## GaN, Be_Ga–Sn_Ga, ground-state configuration in each charge state
DD-r2SCAN results
remark: not checked against measurements
minimum principal component of the elastic dipole tensor for q = 0 (positive = expansive): -1.5 eV
second-largest principal component of the elastic dipole tensor for charge state 0 (positive if the defect expands the lattice): -1.1 eV
largest principal value of the elastic dipole tensor in charge state 0 (positive for lattice expansion): -0.5 eV

## 4H-SiC, substitutional vanadium on the silicon site paired with a carbon vacancy defect, ground-state configuration in each charge state
HSE06 results
remark: not checked against measurements
lowest principal elastic dipole moment at charge +1 and E_F = E_v (positive sign: defect expands the lattice): -4.2 eV
elastic dipole P_mid (intermediate eigenvalue, positive for outward expansion of the crystal), charge +1, E_F = VBM: 2.7 eV
P_1 in the +1 charge state for E_F = E_v (elastic dipole principal values ordered P_1 ≥ P_2 ≥ P_3, positive for dilatation of the crystal): 2.7 eV

## m-HfO2, Sn_Hf–Y_Hf, ground-state configuration in each charge state
r²SCAN results
remark: the supercell may bias an open shell's anisotropy; not checked against measurements
minimum principal component of the elastic dipole tensor for q = 0 (positive = expansive): 6.4 eV
second-largest principal component of the elastic dipole tensor for charge state 0 (positive if the defect expands the lattice): 12.4 eV
largest principal value of the elastic dipole tensor in charge state 0 (positive for lattice expansion): 16.4 eV

## ordered Hf0.5Zr0.5O2 (space group Pc, #7), Al_Zr–La_Zr, ordered alloy, ground-state structure in each charge state
DD-r2SCAN results
remark: not checked against measurements
lowest principal elastic dipole moment at charge -2 and E_F = E_v (positive sign: defect expands the lattice): 2.2 eV
elastic dipole P_mid (intermediate eigenvalue, positive for outward expansion of the crystal), charge -2, E_F = VBM: 13.5 eV
P_1 in the -2 charge state for E_F = E_v (elastic dipole principal values ordered P_1 ≥ P_2 ≥ P_3, positive for dilatation of the crystal): 23.6 eV

## theta-Al2O3, N_O–Si_Al, ground-state configuration in each charge state
DD-r2SCAN results
remark: not checked against measurements
minimum principal component of the elastic dipole tensor for q = 0 (positive = expansive): -3.3 eV
second-largest principal component of the elastic dipole tensor for charge state 0 (positive if the defect expands the lattice): -1.5 eV
largest principal value of the elastic dipole tensor in charge state 0 (positive for lattice expansion): 1.7 eV

## C (space group Fd-3m, #227), Al_C–Sn_C, ground-state configuration in each charge state
r²SCAN results
minimum principal component of the elastic dipole tensor for q = 0 (positive = expansive): 53.8 eV
second-largest principal component of the elastic dipole tensor for charge state 0 (positive if the defect expands the lattice): 74.3 eV
largest principal value of the elastic dipole tensor in charge state 0 (positive for lattice expansion): 77.2 eV